Calculated properties

| compound | case | theory | remark | result |
|---|---|---|---|---|
| Ge-substituted wurtzite AlN (cation-site fraction 12.5%) with compensating cation vacancies (cation-site fraction 4.17%) | zero stress, single Al40Ge6N48 SQS, monodomain state | r²SCAN+rVV10 | this method missed its lab check | piezoelectric charge constant d33 5.3 pm/V; piezoelectric charge constant d31 -2.1 pm/V; piezoelectric charge constant d15 -2.9 pm/V; d33,f with in-plane substrate clamping, along c 4.10 pm/V |
| Si (Fd-3m) with Al on 0.463% of the Si sites (2.3×10²⁰ cm⁻³) | periodic array of neutral dopants, at the undoped r2SCAN lattice, no spin-orbit coupling | TASK on r²SCAN geometries | the same calculation in HSE06 missed its lab check | calculated bandgap shift upon doping, measured between the host-like band edges -0.035 eV |